DFT results

DFT (PBEsol) gives Al at the Ge position (Al_Ge) (site 2 of 2) in Ge2 La5 Te1 (space group Fmmm, orthorhombic) (1 of 8 replaced) a substitution energy E_sub of 1.3 eV.